Simulation summary

With HSE06 + spin-orbit coupling, we obtain for cuprite (red copper oxide) an intrinsic σ/τ at 900 K of 3.4e-05 ×10¹⁸ per Ω m s. Calculations on hole transport in Ba₃Y₄O₉ in R32 with r²SCAN + spin-orbit coupling yield a thermopower S with 1e+18 carriers/cm³ at 900 K of 860 μV K⁻¹, a thermopower S with 1e+19 carriers/cm³ at 900 K of 662 μV K⁻¹, a thermopower S with 1e+20 carriers/cm³ at 900 K of 464 μV K⁻¹ and a thermopower S with 1e+21 carriers/cm³ at 900 K of 268 μV K⁻¹. Calculations on SrPtWO₆ in P312 with r²SCAN yield a highest electromechanical coupling k² in the thickness-shear mode of 1.2 %, a maximum effective transverse piezoelectric coefficient e31,f of 0.41 C/m2 and a maximum piezoelectric energy-harvesting figure of merit (FOM) of 1.3 GPa. With r²SCAN+rVV10, we obtain for AgMn₂GeTe₄ in I-42m (T/K = 300) a lattice thermal conductivity along the a axis of 1.5 W/(m K), a κL along b of 1.5 W/(m K) and a κph ∥ c of 1.4 W/(m K). Calculations on hole transport in AuCdSb in F-43m with HSE06 + spin-orbit coupling yield a highest power factor normalised by the relaxation time at 300 K of 0.51 ×10¹⁰ W/(m K² s), a highest power factor normalised by the relaxation time at 600 K of 1.9 ×10¹⁰ W/(m K² s) and a highest power factor normalised by the relaxation time at 900 K of 3.6 ×10¹⁰ W/(m K² s). Calculations on mullite-type LaMn₂O₅ (T/K = 300) with r²SCAN+U yield a lattice thermal conductivity along the a axis of 8.8 W/(m K), a κL along b of 12 W/(m K) and a κph ∥ c of 13 W/(m K). With r²SCAN+U, we obtain for CsNiPO₄·6H₂O in F-43m (remark: has imaginary modes) a maximum imaginary frequency in the phonon spectrum (given as negative) of -103 1/cm and an ω_max of 3395 1/cm. Calculations on Ag₂Al₂Te₃Se in C2 with r²SCAN+rVV10 yield an ω_max of 356 1/cm, a highest LO phonon frequency at Γ of 354 1/cm, a mean vibrational frequency of 151 1/cm, a Debye temperature θD from the average phonon frequency of 289 K, a widest gap in the phonon density of states of 121 1/cm and a ZPE of 28.0 meV atom⁻¹.